{"formula": "tetragonal ZnZr4Hf", "sg": "P4/mmm, No. 123", "xc": "LDA", "volume [Å³/atom]": 20.0}